PbCdS2 in Pmn21 (at 1 GPa) was studied in PBEsol, where its average volume per atom equals 22.5 Å^3/atom.
Within PET-OMat-S (machine-learned potential), MoLiNa2F6 in No. 225 is found to have an average volume per atom of 13.4 Å^3/atom.
Within N12, InAg2MgBa in No. 119 is found to have an average volume per atom of 26.1 Å^3/atom.
Within vdW-DF3-opt1, PbSnHgMgP4 in No. 82 is found to have an average volume per atom of 26.0 Å^3/atom.